{"compound": "second transition state of water-phase Ga-O scission in the Ga silicate model Ga(OH)2(H2O)-OSi(OH)3 by HF", "system": "3 further explicit waters, etchant at 1 mol/L, a path on which the metal first binds the new group; at this point: H transfer", "method": "ωB97M-V/SMD//B3LYP-D4", "Wiberg bond order between the central Ga and the leaving O": 0.45, "IAO charge on the central Ga atom [e]": 1.36, "q_IAO(leaving O) [e]": -0.92}
{"compound": "second saddle point on the path by which HF and H3O⁺ together cleave the Ga–O bond of the Ga2O3 model compound Ga(OH)F(H2O)-OGa(OH)2(H2O) in water", "system": "3 further explicit waters, etchant at 1 mol/L, its parts already together, a path on which the metal first binds the new group; at this point: H transfer", "method": "ωB97M-V/SMD//B3LYP-D4", "Wiberg bond order between the central Ga and the leaving O": 0.32, "IAO charge on the central Ga atom [e]": 1.39, "q_IAO(leaving O) [e]": -0.70}